Calculated properties

Q: What does r2SCAN+rVV10 give for the (110) surface of non-polar orthorhombic (Pbcn) HfO2 (with water at a chemical potential of -1.5 eV from a free molecule's energy at 0 K, lowest termination found) (remark: not checked against measurements)?
A: The water coverage is 5.1 H2O per nm².

Q: What does r2SCAN+rVV10 give for the (001) surface of monoclinic (P21/c) Hf0.5Zr0.5O2 (with water at a chemical potential of -1.5 eV from a free molecule's energy at 0 K, lowest termination found) (remark: not checked against measurements)?
A: The water coverage is 3.8 H2O per nm².

Q: What does r2SCAN+rVV10 give for the (211) surface of antipolar orthorhombic (Pbca) ZrO2 (long axis a, with water at a chemical potential of -1.0 eV from a free molecule's energy at 0 K, lowest termination found) (remark: not checked against measurements)?
A: The water coverage is 8.8 H2O per nm².

Task: estimate the r2SCAN+rVV10 result for the (0001) surface of wurtzite (P63mc) AlN (with water at a chemical potential of -1.5 eV from a free molecule's energy at 0 K, lowest termination found, mean of both sides, with OH⁻ added on the polarization's positive face and H⁺ added on its negative one) (remark: not checked against measurements).
Answer: water coverage 4.5 H2O per nm²